Crystal; System; Functional; Remark; Result
clean (110) surface of tungsten; "(cyclopentadienyl)trimethoxohafnium adsorbed on a full inhibitor layer of acetic acid (bound by AcOH → C2H3O2* + ½ H2; 7.4 per nm²), simulation cell cross-section 1.48 nm²"; r2SCAN+rVV10; -; "shortest hafnium–carbon distance, from the molecule to an inhibitor 3.85 angstrom; height of the precursor's Hf relative to the undisturbed layer's topmost non-H atom 3.7 angstrom; Bader net charge of the adsorbate 0.00 e"
bare C54-phase TiSi₂(001); "HfCl4 adsorbed on a full inhibitor layer of bis(dimethylamino)dimethylsilane (bound by SiMe2(NMe2)2 → SiC4H12N* + C2H6N*; 1.3 per nm²), simulation cell cross-section 1.57 nm²"; r2SCAN+rVV10; "it binds more strongly between the inhibitors; the slab has a lower form"; "shortest hafnium–carbon distance, from the molecule to an inhibitor 2.64 angstrom; d(Cl_ads–Ti_surf), shortest 2.71 angstrom; height of the precursor's Hf relative to the undisturbed layer's topmost non-H atom 1.5 angstrom"
clean (0001) surface of ruthenium; "tetrakis(dimethylamido)hafnium adsorbed on a full inhibitor layer of iodoethane (bound by EtI → C2H4* + I* + ½ H2; 2.5 per nm²), simulation cell cross-section 1.57 nm²"; r2SCAN+rVV10; -; "shortest hafnium–carbon distance, from the molecule to an inhibitor 3.83 angstrom; height of the precursor's Hf relative to the undisturbed layer's topmost non-H atom 3.7 angstrom; Bader net charge of the adsorbate 0.00 e"